DFT-r2SCAN run on Ta14NbRu in Cmmm (remark: metallic, and in good metals electrons carry most of the heat) finished: ratio of bulk to shear moduli (K/G) = 3.17, compressional wave velocity = 4.30 km s⁻¹, shear wave velocity = 2.03 km s⁻¹, Debye velocity = 2.28 km s⁻¹, Debye temperature T_D = 261 K, κ_ph,min = 0.68 W/mK